DFT results

- HCOOH* → HCO* + OH* step on acac-precovered Ru(0001) (2.5 acac nm⁻²), 1.59 nm² cell, acac: acetylacetonate: RPBE//rev-vdW-DF2 (remark: the clean surface's cell may differ in width; the top lies below the separated reactants or products) ΔE$_a$,app (covered − clean), with gas-phase reference states 0.01 eV
- reaction SiH3CH3* → SiH2CH3* + H* on Si-terminated CoSi2(111) precovered with 2.7 Me-amd per nm², 1.49 nm² cell, Me-amd: N,N'-dimethylacetamidinate: RPBE//rev-vdW-DF2 (remark: the layer has a lower arrangement that the search missed; counts from the reactant's rearranged layer; the top may be too high, as its layer is in a higher form than the reactant's; the clean surface's cell may differ in width; it binds differently on the clean surface) ΔE$_a$,app (covered − clean), with gas-phase reference states 1.12 eV
- reaction Ru(tmm)(CO)3* → Ru(CH2C(CH)CH2)(CO)3* + H* on Al-terminated RuAl(100) precovered with 1.9 tmm per nm², 1.61 nm² cell, tmm: trimethylenemethane: optB88-vdW//rev-vdW-DF2 (remark: the same calculation in rev-vdW-DF2 missed its lab check on clean surfaces' barriers; it binds differently on the clean surface) ΔE$_a$,app (covered − clean), with gas-phase reference states -0.16 eV
- Cl elimination from adsorbed SiH$_2$Cl$_2$ to adsorbed SiH$_2$Cl on Si-terminated NiSi$_2$(111) already carrying 8.7 Cl/nm², 1.15 nm² cell: RPBE//rev-vdW-DF2 (remark: the barrier may be too high, as the path starts above the reactants' lowest state; the surface itself rearranges; the layer rearranges into a higher form than its reference, and a lower one may exist; it binds differently on the clean surface) ΔE$_a$,app (covered − clean), with gas-phase reference states 3.65 eV
- MoF$_6$* + Al* → MoF$_5$* + AlF* on Mo(321) predosed to 5.4 Al per nm², 1.11 nm² cell: RPBE//rev-vdW-DF2 (remark: the clean surface's value is doubtful; further bonds break past the saddle) ΔE$_a$,app (covered − clean), with gas-phase reference states 1.19 eV
- reaction SiH$_2$Cl$_2$* → SiHCl$_2$* + H* on Si-terminated tetragonal WSi$_2$(112) precovered with 4.0 N(CH$_3$)$_2$ per nm², 1.24 nm² cell: rev-vdW-DF2 (remark: this method missed its lab check on clean surfaces' barriers; the barrier may be too high, as the path starts above the reactants' lowest state; it binds differently on the clean surface) ΔE$_a$,app (covered − clean), with gas-phase reference states 0.70 eV
- cleavage of Si$_2$Cl$_6$* into SiCl$_2$SiCl$_3$* and Cl* on CoSi(100) with Co/Si termination and 6.8 preadsorbed Cl per nm², 1.17 nm² cell: rev-vdW-DF2 (remark: this method missed its lab check on clean surfaces' barriers; it binds differently on the clean surface) ΔE$_a$,app (covered − clean), with gas-phase reference states 3.38 eV
- reaction Ir(MeCp)(cod)* → Ir(MeCp)* + cod* on Ir(211) precovered with 1.1 (MeCp) per nm², 1.82 nm² cell, cod: 1,5-cyclooctadiene: RPBE//rev-vdW-DF2 (remark: DFT didn't follow the whole path; it binds differently on the clean surface; the clean surface's value is doubtful) ΔE$_a$,app (covered − clean), with gas-phase reference states 1.21 eV
- the reaction HCOOH* → HCO* + OH* on Rh(111) precovered with 1.9 (MeCp) per nm², 1.57 nm² cell: rev-vdW-DF2 (remark: this method missed its lab check on clean surfaces' barriers; the clean surface's cell may differ in width) ΔE$_a$,app (covered − clean), with gas-phase reference states -0.06 eV
- reaction Ni(CH2CHCH)* → Ni* + CH2CHCH* on Ni-terminated δ-Ni2Si(100) (axes b < a < c) precovered with 8.6 SiCl per nm², 1.05 nm² cell: optB88-vdW//rev-vdW-DF2 (remark: the same calculation in rev-vdW-DF2 missed its lab check on clean surfaces' barriers; the layer has a lower arrangement that the search missed; the barrier may be far too high, as the path may not begin at the reactant's lowest pose; the saddle has no imaginary mode on a rigid slab; the layer rearranges into a higher form than its reference, and a lower one may exist) ΔE$_a$,app (covered − clean), with gas-phase reference states 3.40 eV
- reaction Al(CH3)3* → Al(CH3)2* + CH3* on Al/Ni-terminated NiAl(110) precovered with 2.4 dmap per nm², 1.64 nm² cell, dmap: 1-dimethylamino-2-propoxide: optB88-vdW//rev-vdW-DF2 (remark: the same calculation in rev-vdW-DF2 missed its lab check on clean surfaces' barriers; the layer has a lower arrangement that the search missed; the saddle has no imaginary mode on a rigid slab; it binds differently on the clean surface; the clean surface's cell may differ in width) ΔE$_a$,app (covered − clean), with gas-phase reference states 0.46 eV
- reaction Sc(Me-amd)Cp2* → ScCp2* + Me-amd* on Al/Sc-terminated Al3Sc(111) precovered with 2.0 Me-amd per nm², 2.03 nm² cell, Me-amd: N,N'-dimethylacetamidinate: r2SCAN+rVV10//rev-vdW-DF2 (remark: the same calculation in rev-vdW-DF2 missed its lab check on clean surfaces' barriers; it binds differently on the clean surface; the clean surface's value is doubtful) ΔE$_a$,app (covered − clean), with gas-phase reference states 2.78 eV
- reaction Al(CH3)2Cl* → Al(CH3)2* + Cl* on Al-terminated θ-CuAl2(001) precovered with 1.1 iPr-amd per nm², 1.83 nm² cell, iPr-amd: N,N'-diisopropylacetamidinate: r2SCAN+rVV10//rev-vdW-DF2 (remark: the same calculation in rev-vdW-DF2 missed its lab check on clean surfaces' barriers; the clean surface's cell may differ in width) ΔE$_a$,app (covered − clean), with gas-phase reference states -0.17 eV
- reaction Mo((CH3)3CN)2(N(CH3)2)2* → Mo((CH3)3CN)(N(CH3)2)2* + (CH3)3CN* on Si-terminated tetragonal MoSi2(112) precovered with 2.4 N(CH3)2 per nm², 1.65 nm² cell: RPBE//rev-vdW-DF2 (remark: the surface itself rearranges; the layer rearranges into a higher form than its reference, and a lower one may exist; the clean surface was searched harder than the layer; it binds differently on the clean surface; the clean surface's value is doubtful) ΔE$_a$,app (covered − clean), with gas-phase reference states 2.70 eV
- elementary reaction TiCl$_4$* → TiCl$_3$* + Cl* on the Si-terminated (111) surface of C54-phase TiSi$_2$ at a preadsorbed H coverage of 17.6 nm⁻², 1.36 nm² cell: optB88-vdW//rev-vdW-DF2 (remark: the same calculation in rev-vdW-DF2 missed its lab check on clean surfaces' barriers; the layer has a lower arrangement that the search missed; the barrier may be too high, as the path starts above the reactants' lowest state; the surface itself rearranges; the search may have missed a lower arrangement of the layer; may include a further rebuilding of the surface; it binds differently on the clean surface) ΔE$_a$,app (covered − clean), with gas-phase reference states 0.84 eV
- H transfer to the surface (NH$_3$* → NH$_2$* + H*) on the Si-terminated NbSi$_2$(10-12) slab with a preadsorbed N layer of 5.9 atoms nm⁻², 1.53 nm² cell: optB88-vdW//rev-vdW-DF2 (remark: the same calculation in rev-vdW-DF2 missed its lab check on clean surfaces' barriers; the layer has a lower arrangement that the search missed; the surface itself rearranges; counts from the reactant's rearranged layer; the top may be too high, as its layer is in a higher form than the reactant's) ΔE$_a$,app (covered − clean), with gas-phase reference states -0.10 eV